crystal; space group; case; functional; remark; calculated band gap E_g [eV]
Sc2AlN3; I4/mmm; -; DFT-LDA; doubtful: the gap is so narrow that the bands may be crossed or inverted; 0.1
CaMg2Sb2; P-3m1; lattice fixed to that of CaMg2Bi2; HSE06@PBE; -; 1.4